First-principles data

Formula & Symmetry & Functional & Result \\
\hline
Mg2 Pd1 & I4/mmm & r²SCAN & total solar absorptance of a smooth, flat surface 25 %; plasmonic quality factor −ε$_{1}$/ε$_{2}$ at 532 nm 0.34; R(532 nm) 50 %; light transmittance τ$_{v}$ of a layer of thickness 10 nm under daylight illumination 41 % \\
Li2Ni12P7 & P-6 & r²SCAN & total solar absorptance of a smooth, flat surface 42 %; plasmonic quality factor −ε$_{1}$/ε$_{2}$ at 633 nm 0.13; R(633 nm) 54 %; light transmittance τ$_{v}$ of a layer of thickness 10 nm under daylight illumination 28 %; reflectance contrast between polarisations at 633 nm 12 points; plasma frequency anisotropy ω$_{p}$,mid/ω$_{p}$,max along the principal axes 0.66 \\
hexagonal Pd2Ge & P-62m & r²SCAN & total solar absorptance of a smooth, flat surface 43 %; plasmonic quality factor −ε$_{1}$/ε$_{2}$ at 633 nm 0.00; R(633 nm) 54 %; light transmittance τ$_{v}$ of a layer of thickness 10 nm under daylight illumination 18 %; reflectance contrast between polarisations at 633 nm 1 points; mean interband contribution to Im ε between 800 and 2500 nm 20.3 \\
full-Heusler Pd$_{2}$HfIn & - & r²SCAN & total solar absorptance of a smooth, flat surface 44 %; plasmonic quality factor −ε$_{1}$/ε$_{2}$ at 633 nm 0.41; R(633 nm) 49 %; light transmittance τ$_{v}$ of a layer of thickness 10 nm under daylight illumination 49 %; reflectance contrast between polarisations at 633 nm 0 points; mean interband contribution to Im ε between 800 and 2500 nm 32.2 \\
Ac2 Ni1 Po6 & Amm2 & r²SCAN+rVV10 & total solar absorptance of a smooth, flat surface 43 %; plasmonic quality factor −ε$_{1}$/ε$_{2}$ at 633 nm 0.04; R(633 nm) 57 % \\
Sr1 Zn1 & P6$_{3}$/mmc & r²SCAN & total solar absorptance of a smooth, flat surface 45 %; plasmonic quality factor −ε$_{1}$/ε$_{2}$ at 555 nm 0.00; R(555 nm) 51 %; light transmittance τ$_{v}$ of a layer of thickness 10 nm under daylight illumination 39 %; reflectance contrast between polarisations at 555 nm 34 points; plasma frequency anisotropy ω$_{p}$,mid/ω$_{p}$,max along the principal axes 0.37 \\
Pt2CdGa & P4/mmm & r²SCAN & total solar absorptance of a smooth, flat surface 38 %; plasmonic quality factor −ε$_{1}$/ε$_{2}$ at 633 nm 0.05; R(633 nm) 53 %; light transmittance τ$_{v}$ of a layer of thickness 10 nm under daylight illumination 32 % \\
Ba6 Pd1 Pt1 & R-3 & r²SCAN & total solar absorptance of a smooth, flat surface 49 %; plasmonic quality factor −ε$_{1}$/ε$_{2}$ at 633 nm 0.40; R(633 nm) 53 %; light transmittance τ$_{v}$ of a layer of thickness 10 nm under daylight illumination 47 % \\
LiSn & P2/m & r²SCAN & total solar absorptance of a smooth, flat surface 25 %; plasmonic quality factor −ε$_{1}$/ε$_{2}$ at 555 nm 0.74; R(555 nm) 75 %; light transmittance τ$_{v}$ of a layer of thickness 10 nm under daylight illumination 21 %; reflectance contrast between polarisations at 555 nm 25 points; plasma frequency anisotropy ω$_{p}$,mid/ω$_{p}$,max along the principal axes 0.84 \\
Zr5Ga3 & P63/mcm & r²SCAN & total solar absorptance of a smooth, flat surface 46 %; plasmonic quality factor −ε$_{1}$/ε$_{2}$ at 633 nm 0.00; R(633 nm) 57 %; light transmittance τ$_{v}$ of a layer of thickness 10 nm under daylight illumination 22 %; reflectance contrast between polarisations at 633 nm 7 points; plasma frequency anisotropy ω$_{p}$,mid/ω$_{p}$,max along the principal axes 0.69 \\
ScMg2Al & P4/mmm & r²SCAN & total solar absorptance of a smooth, flat surface 39 %; plasmonic quality factor −ε$_{1}$/ε$_{2}$ at 350 nm 0.16; R(350 nm) 49 %; light transmittance τ$_{v}$ of a layer of thickness 10 nm under daylight illumination 27 %; reflectance contrast between polarisations at 350 nm 7 points; plasma frequency anisotropy ω$_{p}$,mid/ω$_{p}$,max along the principal axes 1 \\
Cd1 In1 Te5 Tl2 & Imm2 & r²SCAN+rVV10 & total solar absorptance of a smooth, flat surface 59 %; plasmonic quality factor −ε$_{1}$/ε$_{2}$ at 633 nm 0.00; R(633 nm) 26 % \\